r2SCAN+rVV10//rev-vdW-DF2 predicts that MoO2(NH)Cl on β-Mo2N(001) with both Mo and N atoms in the terminating layer (remark: the same calculation in rev-vdW-DF2 missed its lab check; the program warned about an electronic state) has an energy of formation from Mo(s), HCl(g), NH3(g), H2O(g) and H2(g) of -4.86 eV.
HISS predicts that extra O atom at an interstitial site near the amorphous Al2O3/amorphous InGa3Zn2O8 interface (6.4 Å into the amorphous InGa3Zn2O8 from interface 2, bonded to 1 O at charge +2, bonded to 1 Ga + 2 In + 1 Zn at charge -2, Fermi level at the VBM of amorphous InGa3Zn2O8, against O2 molecules) (remark: one site in one model; not checked against measurements) has a formation energy of the defect with charge q = +2 of -2.04 eV and a formation energy of the defect with charge q = +1 of -0.76 eV.
rev-vdW-DF2 gives CN adsorbed on Si-terminated ZrSi2(021) (axes c < a < b) (remark: this method missed its lab check) a reaction energy to form it from the gases CH4, NH3 and H2 of 1.86 eV.
DFT-r2SCAN predicts that a single-atom vacancy on body-centred cubic W(310) (in a larger cell of 156 sites, ideal cut) (remark: not checked against measurements) has an E_f (relative to bulk) of 0.24 eV.